Calculated properties

According to rVV10, a 2D form of Mo₂WNb₂S₁₀ [Cm, #8] (1-layer) has a vacuum work function of 6.01 eV.
According to DFT (r2SCAN), La₂Mg₅Ca(100) surface [I4/mmm, #139] (12.4 Å thick) has a vacuum work function of 3.12 eV.
At the DFT (r2SCAN) level, Al₄Pd₃Mn(110) surface [P4/mmm, #123] (6.3 Å thick) (remark: doubtful) shows a vacuum work function of 4.74 eV.
At the DFT (r2SCAN) level, the (100) surface of RuRh2Pt [I-4m2] (3.8 Å film) shows a vacuum work function of 5.31 eV.